{"compound": "HfO2 in the antipolar Pbca phase with La substituting on 6.25% of cation sites and O-site vacancies on 1.56% (compensating) plus 3.12% (uncompensated) of O sites", "system": "zero external stress, random alloy modelled by one Hf30La2O61 SQS", "method": "PBEsol", "remark": "not checked against measurements", "relative energy with respect to the ferroelectric Pca2_1 phase [meV per formula unit]": -13.5}
{"compound": "the reaction CH3CH2OH* + Br* → CH3CH2O* + HBr* on Mo(110) precovered with 5.3 Br per nm²", "system": "1.12 nm² cell", "method": "rev-vdW-DF2", "remark": "this method missed its lab check on clean surfaces' barriers; the layer rearranges into a higher form than its reference, and a lower one may exist", "Ea relative to separately adsorbed reactants [eV]": 1.12, "activation barrier for the back reaction starting from separately adsorbed products [eV]": 0.31, "coverage-induced shift of the transition-state energy from its clean-surface value, both relative to the gas phase [eV]": 0.60}
{"compound": "the gas-phase protolysis Ni(EtCp)2 + CH3OH → Ni(CH3O)(EtCp) + EtCpH", "system": "EtCpH: 1-ethylcyclopentadiene", "method": "ωB97X-D3(BJ)", "distance between the newly bonded Ni and O atoms in the first product [Å]": 1.75, "Mayer bond order of the first product's new nickel–oxygen bond": 0.96, "q_Hirshfeld(Ni) in product 1 [e]": 0.30, "H-C bond length in the second product (bond formed by the reaction) [Å]": 1.11, "Mayer bond order between the newly bonded H and C atoms in the second product": 0.92}
{"compound": "supported Fe_3 cluster on bare TiC(100)", "system": "lowest-energy geometry found, no chemical reaction with the support", "method": "r2SCAN+rVV10", "remark": "this method missed its lab check", "Eb/n relative to isolated adatoms (positive = attractive) [eV]": 0.54, "single-atom removal energy, referenced to an isolated adatom on the surface [eV]": 0.96, "energy per atom relative to the bulk metal [eV]": 1.29, "average binding energy per atom of the supported cluster, free-atom reference (positive = bound) [eV]": 3.59}